DFT results

Q: What does DFT-PBE give for Ge3C [P2/m] (-1.2% biaxial strain in the (001) plane)?
A: The mean density of states in a window of roughly ±0.2 eV centred on EF is 0.175 states/eV per atom, the energy relative to the unstrained structure is 2.357 meV atom⁻¹ and the direction-averaged in-plane stress σip (positive for tension) is -1.706 GPa.

Q: What does DFT-PBEsol give for Li2TaNbO6 [R-3] (under biaxial strain of -2.4% in the (0001) plane)?
A: The atomic volume is 10.3 Å³ per atom.

Task: estimate the DFT-PBEsol result for CsCl-type RuAl.
Answer: enthalpy of formation -0.63 eV/atom
Measurements on it find a formation enthalpy of -120 kJ/mol.

Q: What does DFT-PBEsol give for CrCS [Pmn21] (uniaxially strained by -1.5% along [001], zero transverse strain)?
A: The mean density of states in a window of roughly ±0.2 eV centred on EF is 0.622 states/eV per atom, the energy relative to the unstrained structure is 3.262 meV atom⁻¹ and the σ_uniaxial (tensile > 0) is -6.310 GPa.

Q: What does DFT (r2SCAN) give for TaNbP2 [Imm2]?
A: The density ρ is 8.801 g/cc and the average nearest-neighbor distance ⟨dNN⟩ is 2.532 Å.

Task: estimate the DFT-PBE result for CaZnPI [R3m] (remark: doubtful).
Answer: directionally averaged hole effective mass (harmonic mean) 0.285 mₑ

Q: What does PBEsol+D3(BJ)-ATM give for ZrTiO4 [I-4m2]?
A: The lowest optical phonon frequency at Γ (imaginary shown as negative) is -126.4 cm-1, the orientationally averaged electronic relative permittivity εr,∞ is 5.572, the n∞ (orientational average) is 2.361 and the ne − no is -0.154.
Experimentally, ZrTiO4 (Pbcn) has a refractive index of 2.2 (film, at 500 nm).

Q: What does hybrid DFT (HSE06) give for Mg2HfGeO6 [R3]?
A: The calculated minimum direct band gap is 5.558 eV.

Task: estimate the PET-MAD-S 1.6 (machine-learned potential) result for anatase TiO2 [I41/amd] (under biaxial strain of +1% in the (001) plane).
Answer: energy relative to the unstrained structure 2.040 meV atom⁻¹ and direction-averaged in-plane stress σip (positive for tension) 2.868 GPa

Task: estimate the DFT-PBEsol result for thiospinel MgCr2S4.
Answer: calculated band gap Eg 0.68 eV

Task: estimate the PET-OMat-S (machine-learned potential) result for TaCr3Si4 [R3].
Answer: atomic volume 13.2 Å³ per atom

Q: What does DFT-PBE give for PbGe3 [P-4m2]?
A: The elastic stiffness c33 is 68.28 GPa, the elastic stiffness c44 is 31.82 GPa, the Poisson's ratio (Hill) is 0.262, the longitudinal sound speed in the polycrystalline material is 3.535 km s⁻¹, the isotropic aggregate VS is 2.007 km s⁻¹ and the Debye characteristic temperature from elastic data is 217.6 K.

Q: What does BLYP give for Hg4S2SeTe [P3m1] (same cell size and shape as Cd4S2SeTe)?
A: The calculated band gap Eg is 0.00 eV.

Q: What does DFT-PBE give for GaInAsSb [P3m1] (under biaxial strain of -0.75% in the (0001) plane)?
A: The atomic volume is 29.5 Å³ per atom.

Task: estimate the revPBE result for rutile SnO2 [P42/mnm].
Answer: calculated minimum direct band gap 0.978 eV
Experiment gives SnO2 (P42/mnm) a band gap of 3.5 eV (approximate).

Task: estimate the DFT-PBE result for Ga3Al3As5Sb [P3m1] (biaxially strained by +3% in the (10-10) plane, cell otherwise fixed).
Answer: average nearest-neighbor distance ⟨dNN⟩ 2.545 Å, minimum first-shell distance around Ga 2.540 Å and first-shell Ga bond distance (max.) 2.757 Å

Q: What does GW (G0W0@PBE) give for PbSnSTe [R3m]?
A: The calculated band gap Eg is 0.47 eV.

Task: estimate the PBE+U result for ScZn3CrO6 [R3m].
Answer: highest spin magnetic moment among all atomic sites 3.010 μB

Q: What does DFT-PBEsol give for a nanosheet of InBr3?
A: The cell length a is 6.759 Å, the average nearest-neighbor distance ⟨dNN⟩ is 2.687 Å and the thickness d from the bottommost to the topmost atom is 3.109 Å.

Task: estimate the HSE06@PBE result for MgCdZn2S4 [P3m1] (under biaxial strain of +0.5% in the (0001) plane).
Answer: calculated band gap Eg 2.90 eV

Task: estimate the MACE-MPA-0 (machine-learned potential) result for MoSb [Pm-3m].
Answer: Hill shear modulus 83.19 GPa, Hill-averaged Young's modulus 214.6 GPa, elastic stiffness c11 312.7 GPa, elastic stiffness c12 98.84 GPa, elastic stiffness c44 70.29 GPa and Poisson's ratio (Hill) 0.290

Task: estimate the DFT-PBEsol result for In2O3 [R-3] (shear strain of +1.8% between the [0001] and [11-20] directions).
Answer: calculated band gap Eg 1.19 eV
In the lab, unstrained In2O3 (Ia-3) shows a band gap of 2.6 eV (298 K, indirect).

Q: What does DFT-PBEsol give for GaBPAs [P3m1] (under biaxial strain of -1.6% in the (0001) plane)?
A: The calculated band gap Eg is 0.00 eV.

Q: What does rev-vdW-DF2 give for TiWS2Te2 [P-6m2] (at 1 GPa)?
A: The atomic volume is 21.0 Å³ per atom.